Simulation summary

- 4H-carborundum (No. 186), interstitial Ti atom, 4H polytype, charge 0, spin 1, about Cs symmetry: HSE06 (remark: the ground state is unsure) total carbon spin population 0.51 electrons, total silicon spin population 0.48 electrons, total titanium spin population 1.02 electrons